| formula | theory | remark | segregation energy from the same defect in bulk CuAl2 (negative if bound) [eV] |
|---|---|---|---|
| diffusion of the pair of substitutional Cl and a vacancy on Al sites along the (112)[1-10] symmetric tilt grain boundary in θ-CuAl2 | r²SCAN | not checked against measurements | -0.98 |